Calculated properties

r2SCAN meta-GGA predicts that 6H-perovskite Ba<sub>3</sub>LuIr<sub>2</sub>O<sub>9</sub> has a worst-axis ρ<sub>0λ</sub> of 133 ×10⁻¹⁶ Ω m² and a transport spin polarization of -61 %.

r2SCAN+U+rVV10 gives CsVBr<sub>3</sub> (space group P6<sub>3</sub>/mmc) a 5p orbital population per Cs atom (occupied states) of 6.0, an occupied Cs 5p band centre relative to the VBM of -7.96 eV, a 3d orbital population per V atom (occupied states) of 3.7, an occupied V 3d band centre relative to the VBM of -0.88 eV, a 4p orbital population per Br atom (occupied states) of 5.6 and an occupied Br 4p band centre relative to the VBM of -2.86 eV.